compound, symmetry, method, V/N [A^3/atom]
monoclinic AgMo2AsS3, Pm, r2SCAN+rVV10, 19.5